the gas-phase ligand exchange GaH2(C2H5) + SiH4 → GaH3 + SiH3CH2CH3; ωB97M-V//ωB97X-D3(BJ) (remark: not checked against measurements); reaction enthalpy at 298 K -12.1 kJ/mol; Gibbs energy of reaction at 100 °C and 1 bar -11.7 kJ/mol; Gibbs energy of reaction at 200 °C and 1 bar -11.7 kJ/mol; Gibbs energy of reaction at 300 °C and 1 bar -11.9 kJ/mol; Gibbs energy of reaction at 400 °C and 1 bar -12.0 kJ/mol